Calculated properties

When ThRh4B4 (P42/nmc) is calculated with DFT (PBEsol), the bulk modulus is 259 GPa.

We ran r2SCAN meta-GGA on AgGe2Si21O48 (P1) and found that its bulk modulus is 39 GPa.